Calculated properties

DFT (r2SCAN) run on Ag7Au5 [Pmm2] finished: heat of formation = -0.05 eV/atom
DFT (r2SCAN) run on NdPtSn [P-62m] finished: heat of formation = -1.14 eV/atom
DFT (r2SCAN) run on Ba2Sr6Ca [C2/m] finished: heat of formation = 0.03 eV/atom
DFT (r2SCAN) run on BaMg2H6 [P4/mmm] finished: heat of formation = -0.40 eV/atom